Computed values

Q: What does Stillinger-Weber (force field) give for rhombohedral ordered HgSe0.4Te0.6 (R3m) (+0.75% [1-100] uniaxial strain)?
A: The lowest Γ-point phonon frequency excluding acoustic modes (imaginary reported as negative) is 22.54 1/cm.

Task: estimate the r²SCAN+D3(BJ)-ATM result for seifertite (O2Si).
Answer: computed energy band gap 6.84 eV
Measurements on O2Si (amorphous, fused silica) find a band gap of 9.0 eV (298 K).

Q: What does OFR2 give for orthorhombic ordered Mg0.5Zn0.5Te (Pmc21) (biaxially strained by +2.4% in the (100) plane)?
A: The computed direct gap Eg,dir is 1.713 eV.

Q: What does rVV10 give for hexagonal MoN2 (P-6m2) (biaxially strained by -3% in the (0001) plane)?
A: The E(ε) − E(0) is 35.44 meV per atom and the mean in-plane stress σ∥ (positive = tensile) is -20.07 GPa.

Task: estimate the HISS result for monoclinic Hg4MgSeTe5Zn (Cm).
Answer: average electron effective mass 0.07 m₀

Task: estimate the PET-OMAD-S (machine-learned potential) result for trigonal N2TaV (P321) (remark: without LO-TO splitting).
Answer: highest-frequency Γ mode without LO–TO splitting 776 1/cm

Q: What does PBEsol+DMFT give for MnFe2Pt3 (P4/mmm) (remark: not the ground state)?
A: The largest lasting magnetic moment of any d shell in the paramagnetic regime is 3.854 Bohr magnetons and the largest instantaneous d-electron local moment is 3.972 Bohr magnetons.

Task: estimate the DFT-PBEsol result for monoclinic O5Sc2Sr2 (C2/m).
Answer: average electron effective mass 0.78 m₀

Q: What does DFT-PBEsol give for tetragonal F6InNaRb2 (I4/m)?
A: The lattice parameter a is 6.136 angstrom, the lattice parameter c is 8.699 angstrom, the density is 4.287 g/cc and the average nearest-neighbor distance is 2.279 angstrom.

Task: estimate the GFN1-xTB (tight binding) result for Ge5C3 (Cm) (remark: without LO-TO splitting).
Answer: highest-frequency Γ mode without LO–TO splitting 984 1/cm

Q: What does DFT-PBEsol give for Ba4AsSbBr2 (P2/m) (remark: doubtful)?
A: The static dielectric constant κ is 16.5.

Q: What does MACE-MPA-0 (machine-learned potential) give for hexagonal Fe3GaSi2 (P6/mmm)?
A: The bulk elastic modulus is 136 GPa.

Q: What does PET-OMat-S (machine-learned potential) give for tetragonal NbZn3Zr4 (P4/mmm) (remark: without LO-TO splitting)?
A: The highest-frequency Γ mode without LO–TO splitting is 208 1/cm.

Task: estimate the DFT-PBEsol result for HgZn3Se2Te2 (R3m) (remark: without LO-TO splitting).
Answer: highest-frequency Γ mode without LO–TO splitting 220 1/cm

Task: estimate the DFT-r2SCAN result for tetragonal BCuLaN (P4/nmm).
Answer: C33 225.9 GPa, C44 74.93 GPa, ν_VRH 0.289, longitudinal sound velocity vl (polycrystalline) 5.721 km s⁻¹, polycrystalline shear wave velocity 3.116 km s⁻¹ and Debye temperature from elastic constants 433.5 K

Q: What does DFT-r2SCAN give for trigonal ordered Hg0.125Zn0.875S0.875Se0.125 (P3m1) (remark: without LO-TO splitting)?
A: The highest-frequency Γ mode without LO–TO splitting is 340 1/cm.

Task: estimate the DFT-HSE06 result for rhombohedral F6NaRu (R-3) (biaxially strained by -1% in the (0001) plane) (remark: doubtful: it relaxed to a cell whose proportions differ from the given one's by over 8%).
Answer: lowest Γ-point phonon frequency excluding acoustic modes (imaginary reported as negative) 33.31 1/cm

Q: What does r²SCAN+rVV10 give for cubic Co7In (Fm-3m)?
A: The volume per atom is 11.9 Å^3/atom.

Task: estimate the MACE-MPA-0 (machine-learned potential) result for orthorhombic AlGaNSb (Pmn21) (remark: doubtful: it relaxed to a cell whose proportions differ from the given one's by over 8%).
Answer: bulk elastic modulus 40 GPa

Q: What does r²SCAN-L give for tetragonal LaNRhSi (P4/nmm)?
A: The E_form is -1.33 eV/atom.

Task: estimate the DFT-r2SCAN result for Hf2GaSb3 (P-4m2) (at 4.5 GPa).
Answer: D(E) averaged from about 0.2 eV below to about 0.2 eV above EF 0.322 states/eV per atom

Task: estimate the SevenNet-0 (machine-learned potential) result for Ta2NbRu6Pt3 (C2/m) (at 8 GPa).
Answer: lowest Γ-point phonon frequency excluding acoustic modes (imaginary reported as negative) 60.51 1/cm

Q: What does MACE-MPA-0 (machine-learned potential) give for GaScIn2N4 (Cm) (remark: without LO-TO splitting)?
A: The highest-frequency Γ mode without LO–TO splitting is 551 1/cm.

Q: What does DFT-r2SCAN give for rutile-type O2Zr (P42/mnm) (biaxially strained by +1% in the (001) plane)?
A: The lowest Γ-point phonon frequency excluding acoustic modes (imaginary reported as negative) is 125.0 1/cm, the lattice thermal conductivity (κxx + κyy + κzz)/3 at room temperature is 16.94 W/m·K, the κL perpendicular to c at room temperature is 14.56 W/m·K, the phonon thermal conductivity along the c-axis at room temperature is 21.70 W/m·K and the orientation-averaged phonon thermal conductivity at room temperature for isotopically pure material is 17.19 W/m·K.
As measured, unstrained O2Zr (phase not stated) has a thermal conductivity of 2.09 W/(m K) (ceramic, 293 K, 3-10% porosity), a thermal conductivity of 0.0195 W/(cm K), or 1.95 W/(m K) (ceramic, 298 K) and a thermal conductivity of 2 W/(m K) (273 to 1473 K).

Task: estimate the DFT-PBEsol result for brookite O2Ti (Pbca) (+0.8% [001] uniaxial strain).
Answer: static dielectric constant κ 65.0
In experiments on unstrained O2Ti (brookite, Pbca), the static permittivity is 80 (natural mineral sample).

Q: What does DFT-PBEsol give for orthorhombic ordered Sn1.5Si1.5Pb (Amm2) (1 GPa)?
A: The D(E) averaged from about 0.2 eV below to about 0.2 eV above EF is 0.150 states/eV per atom.

Task: estimate the DFT-HSE06 result for hexagonal AgCs3Te (P63/m) (-1% [0001] uniaxial strain) (remark: doubtful).
Answer: D(E) averaged from about 0.2 eV below to about 0.2 eV above EF 0.309 states/eV per atom

Q: What does DFT (LDA) give for hexagonal NSiTi2 (P63/mmc)?
A: The E_form is -1.51 eV/atom.

Task: estimate the MACE-MPA-0+D3(BJ) (machine-learned potential) result for cubic AgBa2O6Re (Fm-3m).
Answer: polycrystalline shear modulus in the Voigt-Reuss-Hill approximation 25.96 GPa, aggregate Young's modulus Y (VRH) 71.70 GPa, C11 143.3 GPa, C12 78.72 GPa, C44 22.43 GPa and ν_VRH 0.381

Q: What does SevenNet-0 (machine-learned potential) give for cubic AuCo4Sc (F-43m)?
A: The bulk elastic modulus is 170 GPa.

Q: What does WC give for Ta7Mo (Cmmm) (-1.6% biaxial strain in the (010) plane)?
A: The D(E) averaged from about 0.2 eV below to about 0.2 eV above EF is 1.186 states/eV per atom.

Q: What does SCAN+rVV10 give for cubic ordered CaS0.75Se0.25 (Pm-3m)?
A: The volume per atom is 23.8 Å^3/atom.